Q: What does GLLB-SC give for Mg4CBr4 [No. 139] (pressure: 6 GPa)?
A: The computed bandgap energy is 3.1 eV.

Task: estimate the HSE06@PBE result for Hf5SiN8 [No. 166] (pressure: 10 GPa).
Answer: computed bandgap energy 2.2 eV

Q: What does DFT-PBEsol give for B2 MgTl [Pm-3m]?
A: The computed bandgap energy is 0.0 eV.
Measurements on MgTl (Pm-3m) find a band gap of 0 eV (a metal, no gap).

Task: estimate the GW (G0W0 from PBE) result for 2H-PbI2 (-2.4% biaxial strain parallel to (0001)).
Answer: computed bandgap energy 3.0 eV
When unstrained PbI2 (hexagonal, P-3m1) is measured, the band gap is 2.32 eV (298 K).